Simulation summary

Q: What does r2SCAN+rVV10 give for SbAsSe3 (P21/c, No. 14)?
A: The formation energy is -0.20 eV/atom.

Q: What does HSEsol give for ordered Hf0.75Zr0.25O2 (I-42m, No. 121)?
A: The formation energy is -3.69 eV/atom.

Task: estimate the r²SCAN result for C40 TaSi2 (P6222, No. 180) (spin-unpolarized).
Answer: formation energy -0.45 eV/atom
Experimentally, TaSi2 (hexagonal, P6222) has a formation enthalpy of -119.3 kJ/mol, or -0.4122 eV/atom.

Task: estimate the r2SCAN+rVV10 result for Ga3RhEr2 (Cm, No. 8).
Answer: formation energy -0.85 eV/atom

Q: What does r²SCAN give for Rh5WTi6 (Cmmm, No. 65)?
A: The formation energy is -0.71 eV/atom.

Task: estimate the r2SCAN+rVV10 result for SnCaF6 (Fm-3m, No. 225).
Answer: formation energy -3.34 eV/atom

Task: estimate the HSE result for Cu3SbTe4 (I-42m, No. 121).
Answer: formation energy -0.16 eV/atom

Q: What does r²SCAN give for TiAlN2 (R-3m, No. 166)?
A: The formation energy is -1.57 eV/atom.

Task: estimate the r2SCANh result for Al31InC16Se8S8 (P1, No. 1).
Answer: formation energy -0.64 eV/atom

Task: estimate the HSE result for LaBN2 (P-1, No. 2).
Answer: formation energy -1.45 eV/atom

Q: What does r²SCAN give for Al3Pt2Sr (C2/m, No. 12)?
A: The formation energy is -0.97 eV/atom.

Task: estimate the r²SCAN result for Ba8Sr7MoO32 (P1, No. 1).
Answer: formation energy -2.06 eV/atom

Q: What does r²SCAN give for TaIrSr2O6 (C2/m, No. 12)?
A: The formation energy is -2.68 eV/atom.

Task: estimate the r2SCAN+rVV10 result for InSiSe3 (R-3, No. 148).
Answer: formation energy -0.62 eV/atom

Q: What does r²SCAN give for Mg7SiN6 (Ibam, No. 72)?
A: The formation energy is -0.97 eV/atom.

Q: What does r²SCAN give for KAsSe2 (Cc, No. 9)?
A: The formation energy is -0.73 eV/atom.